First-principles data

DFT (PBEsol) run on HfTiN [Cmmm], (100) surface, 3.5 Å film finished: density of states within about 0.2 eV of the Fermi energy = 0.734 states/eV per atom
DFT (PBE) run on PdNiGe2, (100)-oriented film, thickness t ≈ 9 Å (ordered-cell indices) finished: calculated band gap Eg = 0.0 eV
DFT (r2SCAN) run on TiRhCu2Al8 [P422] finished: density of states within about 0.4 eV of the Fermi energy = 0.453 states/eV per atom
DFT (PBE) run on Co2Pd, (001)-oriented film, slab thickness ca. 12 Å, Miller indices {110} in the underlying cubic lattice, Fe substitution at the outermost Co positions finished: total magnetic moment per atom = 1.6 Bohr magnetons per atom
SevenNet-l3i5 (machine-learned potential) run on frohbergite (FeTe2), (0 0 1) surface plane, 7.8 Å thick layer finished: specific surface energy = 0.7 J/m^2
DFT (PBE) run on tetragonal Mg2SnSiN4 [No. 82], (1 0 0) surface plane, 11.8 Å thick layer finished: specific surface energy = 2.8 J/m^2
DFT (LDA) run on molybdite (MoO3), two-dimensional structure, number of layers: 1 finished: EA = 7.2 eV; vs measured: MoO3 (Pnma): electron affinity 6.4 eV
DFT (PBE) run on trigonal AlIn5P6 [No. 157] finished: mass density = 4.292 g cm⁻³, average nearest-neighbor distance = 2.494 angstrom, lattice constant a = 7.185 angstrom, c-axis lattice parameter = 6.810 angstrom, In–neighbour distance averaged over the 4 closest atoms = 2.576 angstrom, Al–neighbour distance averaged over the 4 closest atoms = 2.398 angstrom
optB88-vdW run on monoclinic WMoS2Se2 [No. 6], point defect Sb_Se (site 1 of 4), on 1 of 8 sublattice sites (remark: doubtful: it includes the strain energy of another functional's geometry) finished: substitution energy E_sub = 2.1 eV
MACE-MPA-0 (machine-learned potential) run on Co [Fm-3m] finished: longitudinal sound speed in the polycrystalline material = 6.216 km s⁻¹, aggregate shear-wave velocity VS = 3.428 km s⁻¹, elastic Debye temperature θD = 513.0 K; vs measured: Debye temperature 410 K (cubic); Co (P63/mmc): transverse speed of sound 3.1 km/s (293 K); Co (hcp, P63/mmc): longitudinal speed of sound 5730 m/s, or 5.73 km/s (293 K)
DFT (r2SCAN) run on SnSi2Ge3 [P3m1], neutral Ge-on-Sn antisite, 24-atom cell finished: mean outward displacement of first-shell atoms from the defect site = -0.118 angstrom, largest host-atom relaxation distance = 0.142 angstrom
optB88-vdW run on rhombohedral BiAlO3, (11-20) surface plane, 5.4 Å thick layer finished: calculated band gap Eg = 2.3 eV